DFT results

- Cu2SiTe3 (space group Cc, monoclinic): HSE mean distance from Te to its 4 nearest neighbours 2.576 Å